DFT results

According to transition-state theory on optB88-vdW//r2SCAN+rVV10, MoO2Cl2 adsorbed on a full inhibitor layer of acetylacetone (enol) (bound by Hacac → C5H7O2* + H*; 0.7 per nm²) on amorphous SiO2 surface bearing 4.1 OH groups per nm² (1.45 nm² supercell) (remark: not checked against measurements; one patch of a glass that a learned potential made; the slab has a lower form; with estimated vibrations) has an activation energy for molecular desorption from the Arrhenius equation at 400 °C of 0.90 eV, a log10(k_des/s⁻¹) for molecular desorption at 250 °C of 7.7, a log10(k_des/s⁻¹) for molecular desorption at 400 °C of 9.7 and a log10(k_des/s⁻¹) for molecular desorption at 550 °C of 10.9.